DFT results

MACE-MPA-0 (machine-learned potential) gives ordered Rb$_{0.5}$Na$_{0.5}$MgAs (P4mm) an elastic constant C44 of 1.86 GPa, a Poisson's ratio (Hill average) of 0.334, a longitudinal speed of sound in a polycrystal of 3.249 km/s, a transverse speed of sound in a polycrystal of 1.622 km/s and an elastic Debye temperature of 177.9 K.
MS-B86bl predicts that InLa$_2$BaN (P4/mmm) has an energy of formation of -0.66 eV per atom.